Calculated properties

With r²SCAN with HSE06's shift, we obtain for amorphous As38Te62 (at.%) a computed Tauc-plot optical bandgap of 0.770 eV and an index of refraction at 1550 nm of 4.157. Calculations on amorphous (SiO2)0.795(La2O3)0.175(P2O5)0.03 with r²SCAN+U with HSE06's shift (remark: a learned potential made the glass) yield a computed Tauc-plot optical bandgap of 6.438 eV and an index of refraction at 633 nm of 1.665. With r²SCAN+U with HSE06's shift, we obtain for amorphous Bi53Ti29La18 oxide (remark: a learned potential made the glass) a computed Tauc-plot optical bandgap of 3.507 eV and an index of refraction at 633 nm of 2.337. Calculations on amorphous In17Sb9S74 with r²SCAN with HSE06's shift yield a computed Tauc-plot optical bandgap of 2.098 eV and an index of refraction at 1550 nm of 2.355. Calculations on amorphous As17Te30Se53 (at.%) with r²SCAN with HSE06's shift yield a computed Tauc-plot optical bandgap of 1.170 eV and an index of refraction at 1550 nm of 3.161. With r²SCAN+U with HSE06's shift, we obtain for amorphous Si0.94La0.06O0.826N0.763 (remark: a learned potential made the glass) a computed Tauc-plot optical bandgap of 4.990 eV and an index of refraction at 633 nm of 1.796. With r²SCAN with HSE06's shift, we obtain for amorphous Ge31As11Sb16Se42 (at.%) (remark: a learned potential made the glass; this method failed a lab check: Tauc gap, between like materials) a computed Tauc-plot optical bandgap of 0.712 eV. Calculations on amorphous Ga29Se55S16 (at.%) with r²SCAN with HSE06's shift yield a computed Tauc-plot optical bandgap of 1.816 eV. With r²SCAN with HSE06's shift, we obtain for amorphous Sb50Te23S27 (at.%) (remark: a learned potential made the glass; this method failed a lab check: Tauc gap, between like materials) a computed Tauc-plot optical bandgap of 0.702 eV. Calculations on amorphous Ga23Te7Se70 (at.%) with r²SCAN with HSE06's shift yield a computed Tauc-plot optical bandgap of 1.294 eV. With r²SCAN with HSE06's shift, we obtain for amorphous Ge37Sb24S39 (remark: a learned potential made the glass; this method failed a lab check: Tauc gap, between like materials) a computed Tauc-plot optical bandgap of 0.692 eV. Calculations on amorphous Sb36Se64 (at.%) with r²SCAN with HSE06's shift yield a computed Tauc-plot optical bandgap of 1.489 eV and an index of refraction at 1550 nm of 3.067. With r²SCAN with HSE06's shift, we obtain for amorphous Ge7Se53Te40 a computed Tauc-plot optical bandgap of 0.920 eV. With r²SCAN+U with HSE06's shift, we obtain for amorphous Si45Li29La17B9 oxide (remark: a learned potential made the glass) a computed Tauc-plot optical bandgap of 6.674 eV and an index of refraction at 633 nm of 1.638. With r²SCAN with HSE06's shift, we obtain for amorphous Sb12Se88 (at.%) a computed Tauc-plot optical bandgap of 1.566 eV and an index of refraction at 1550 nm of 2.718. Calculations on amorphous Ge31Sb27Te25S17 (at.%) with r²SCAN with HSE06's shift (remark: a learned potential made the glass; this method failed a lab check: Tauc gap, between like materials) yield a computed Tauc-plot optical bandgap of 0.487 eV. With r²SCAN with HSE06's shift, we obtain for amorphous Sb59Te10Se31 (at.%) (remark: a learned potential made the glass; this method failed a lab check: Tauc gap, between like materials) a computed Tauc-plot optical bandgap of 0.560 eV. Calculations on amorphous Ga18Te82 with r²SCAN with HSE06's shift yield a computed Tauc-plot optical bandgap of 0.845 eV and an index of refraction at 1550 nm of 3.898. Calculations on amorphous Sb23Te19Se58 (at.%) with r²SCAN with HSE06's shift yield a computed Tauc-plot optical bandgap of 1.090 eV and an index of refraction at 1550 nm of 3.390. With r²SCAN+U with HSE06's shift, we obtain for amorphous (Al2O3)0.276(SiO2)0.507(La2O3)0.216 (remark: a learned potential made the glass) a computed Tauc-plot optical bandgap of 6.127 eV and an index of refraction at 633 nm of 1.747. With r²SCAN with HSE06's shift, we obtain for amorphous Si5Te77Se18 (at.%) a computed Tauc-plot optical bandgap of 0.764 eV. With r²SCAN with HSE06's shift, we obtain for amorphous Sb15Se85 (at.%) a computed Tauc-plot optical bandgap of 1.522 eV and an index of refraction at 1550 nm of 2.784. Calculations on amorphous Si0.59Al0.28La0.13O1.175N0.413 with r²SCAN+U with HSE06's shift (remark: a learned potential made the glass) yield a computed Tauc-plot optical bandgap of 5.060 eV and an index of refraction at 633 nm of 1.761. With r²SCAN with HSE06's shift, we obtain for amorphous In17Ga14Ge17Te52 (at.%) (remark: a learned potential made the glass; this method failed a lab check: Tauc gap, between like materials) a computed Tauc-plot optical bandgap of 0.540 eV. With r²SCAN+U with HSE06's shift, we obtain for amorphous 54SiO2–24.1Al2O3–21.9La2O3 (mol%) (remark: a learned potential made the glass) a computed Tauc-plot optical bandgap of 6.136 eV and an index of refraction at 633 nm of 1.743. Calculations on amorphous Ge50Sb19S31 (at.%) with r²SCAN with HSE06's shift (remark: a learned potential made the glass; this method failed a lab check: Tauc gap, between like materials) yield a computed Tauc-plot optical bandgap of 0.455 eV. Calculations on amorphous As16Te84 with r²SCAN with HSE06's shift yield a computed Tauc-plot optical bandgap of 0.715 eV. With r²SCAN with HSE06's shift, we obtain for amorphous Sb35Te65 (at.%) (remark: a learned potential made the glass; this method failed a lab check: Tauc gap, between like materials) a computed Tauc-plot optical bandgap of 0.652 eV. With r²SCAN with HSE06's shift, we obtain for amorphous Sb59Te41 (at.%) (remark: a learned potential made the glass; this method failed a lab check: Tauc gap, between like materials) a computed Tauc-plot optical bandgap of 0.445 eV. With r²SCAN with HSE06's shift, we obtain for amorphous Ge38Sb8Te54 (at.%) (remark: a learned potential made the glass; this method failed a lab check: Tauc gap, between like materials) a computed Tauc-plot optical bandgap of 0.444 eV. With r²SCAN with HSE06's shift, we obtain for amorphous Ge31Sb29S40 (at.%) (remark: a learned potential made the glass; this method failed a lab check: Tauc gap, between like materials) a computed Tauc-plot optical bandgap of 0.743 eV. With r²SCAN with HSE06's shift, we obtain for amorphous Sb22Se78 (at.%) a computed Tauc-plot optical bandgap of 1.442 eV and an index of refraction at 1550 nm of 2.868.